{"formula": "ordered PbZr0.5Ti0.5O3", "sg": "P4mm, #99", "case": "+1.2% biaxial strain in the (110) plane", "xc": "PBEsol", "remark": "doubtful", "electron band mass [m_e]": 0.82}
{"formula": "ordered Mg0.5Zn0.5Ga0.5Al1.5O4", "sg": "R3m, #160", "case": "-0.8% biaxial strain in the (0001) plane", "xc": "PBEsol", "electron band mass [m_e]": 0.33}
{"formula": "ordered Ga1.5Al1.5Sb1.5As0.5Bi", "sg": "Cm, #8", "case": "at 4.5 GPa", "xc": "PBEsol", "remark": "doubtful", "electron band mass [m_e]": 0.15}
{"formula": "ordered Ge0.2Si0.8", "sg": "C2/m, #12", "case": "+3% uniaxial strain along [010]", "xc": "LDA", "electron band mass [m_e]": 0.30}
{"formula": "AlTaO4", "sg": "P-4m2", "case": "at 12 GPa", "xc": "r2SCAN", "remark": "doubtful", "electron band mass [m_e]": 0.88}
{"formula": "HfGeSi2O8", "sg": "Immm, #71", "xc": "PBEsol", "electron band mass [m_e]": 0.37}
{"formula": "Al6Se5S", "case": "2D slab", "xc": "LDA", "remark": "doubtful", "electron band mass [m_e]": 0.46}
{"formula": "CdN2", "sg": "I4/mmm, #139", "xc": "LDA", "remark": "doubtful", "electron band mass [m_e]": 4.13}